DFT results

crystal  space group  case  theory  remark  result
anatase TiO2  I41/amd  yttrium dopant on a titanium site next to a nitrogen dopant on an oxygen site, lowest-energy structure taken separately for each charge  r²SCAN  the pair may not be bound; not checked against measurements  trace of the relaxation volume tensor for q = -2, EF at the VBM 18.4 Å^3; relaxation volume ΔV_rel of the -2 charge state, Fermi energy at the conduction band edge 19.5 Å^3; strain derivative of the defect formation energy, dE_f/dε, for biaxial tension in the (001) plane, q = -2, EF at the VBM -257 meV/%; dE_f/dε for uniaxial stress ∥ [100] (ε > 0 in tension, q = -2, EF = E_VBM, min. over orientations) -122 meV/%; upper limit over orientations of the formation energy vs. tensile strain slope, uniaxial stress along [100], charge -2, Fermi energy at the valence band edge -86 meV/%
amorphous InGaZnO4 with a surface OH density of 6.9 nm⁻²  -  band of the O-H stretch of hydrogen-bonded OH bonded to two Zn (one mode per cell) at the reacting site after the step O-H* + O-WF5* → (O)2WF4* + HF (earlier: WF6 binds at O-H and loses F as HF), A_cell = 1.2 nm²  GGA-PBEsol  not checked against measurements; one small patch, and a learned potential made the glass; the product may have lower forms  infrared intensity per cell for polarization perpendicular to the surface 83 km/mol
amorphous SiO2 with a surface OH density of 4.1 nm⁻²  -  band of the bend of OH bonded to Si (the 2nd highest in wavenumber of 3 such; one mode per cell) at the reacting site after the step O-H* + O-MoOCl3* → (O)2MoOCl2* + HCl (earlier: MoOCl4 binds at O-H and loses Cl as HCl), A_cell = 1.5 nm²  r²SCAN+rVV10  such values missed their lab check in r2SCAN+rVV10; one small patch, and a learned potential made the glass; the product may have lower forms  harmonic vibrational frequency 898 cm-1
Ga_i near the amorphous SiO2/amorphous InGaZnO4 interface, model 2  -  2.3 Å from interface 2 in a-SiO2, bonded to 4 O for q = +3 and to 1 O for q = +1  HSE  one site in one model  net spin moment of the cell at charge +1 0.00 μB; nearest-neighbour distance of the Ga atom (Ga–O), q = +1 2.050 Å; q_IAO(Ga), charge state +1 0.52 e
GaN  -  gold dopant on a gallium site, charge +1, spin 3/2, about C3v symmetry, nucleus: Au with 4 N at 2.12 Å, part of the defect and with the most spin  PBEsol on HSE06 geometries  -  atomic spin population (Voronoi partitioning) 0.771 electrons
Tl-substituted InP (F-43m, 3.12% Tl occupancy on the In site, 6.1×10²⁰ cm⁻³)  -  periodic doping, neutral charge state, lattice vectors held at pristine r2SCAN+rVV10 values, SOC off  r²SCAN  not checked against measurements  CB group velocity divided by that of the pristine host, corrected for supercell folding and taken at the level one electron per impurity atom would reach 0.97; spectral weight of the unfolded conduction band at the level corresponding to one electron per dopant 97 %; thallium admixture in the conduction band at the level reached if each dopant gave one electron 5.3 %; percentage contribution of the replaced atom to the undoped conduction band, at the level it would fill to if each dopant gave one electron 1.9 %
splitting of chemisorbed AlH3Cl into adsorbed AlH2Cl and a hydrogen adatom on Al-terminated NiAl(100)  -  -  optB88-vdW//rev-vdW-DF2  this method puts whole depositions too far uphill  reaction energy relative to isolated adsorbed species, without coadsorbate interactions 0.00 eV
HfZrO4  P-1  interstitial K, an ordered alloy  r²SCAN with HSE06 band edges  a lower state may be missing; the host's gap may be too narrow; the carriers probably lie mostly on the host's atoms  charge-state transition level (0/+) referenced to the VBM 4.68 eV; charge-state transition level (0/+) under the CBM 0.69 eV